Simulation summary

cyclo-C(CH2CH3)(SiH3)CHCHCHCH adsorption structure on CoSi2(110) with Co/Si surface termination | rev-vdW-DF2 | C-Si bond length within the adsorbate: 1.93 Å | longest Si-H bond length within the adsorbate: 1.83 Å